compound  symmetry  system  observed  method  theoretical bandgap energy [eV]
Al6As3SbP2  Cm  (010) surface, 18.1 Å film  -  HSE06@PBE  1.30
2H-SnS2  -  2D slab, 4-layer stack  SnS2 (P-3m1): band gap 2.27 eV (monolayer)  PBE+D3(BJ)  1.42
zinc-blende BP  F-43m  -  band gap 2.0 eV (298 K)  HSE06@PBE  1.96
InGaAl2P3As  Ima2  -  -  HSE06  2.03
Pb1 S2 Sn1  R-3m  (10-10)-oriented surface, 4.8 Å thick  bulk Pb1 S2 Sn1 (Pnma): optical gap 1.05 eV  HSE06@PBE  1.43
anticotunnite Na2S  -  (001)-oriented surface, 16.6 Å thick  -  PBE  1.95
ordered SnS1.5Se0.5  R-3m  -  -  HSE06  1.44
ScNbGa2  -  (110) film, about 8 Å thick, with Ta for the outermost Nb  -  r2SCAN  0.00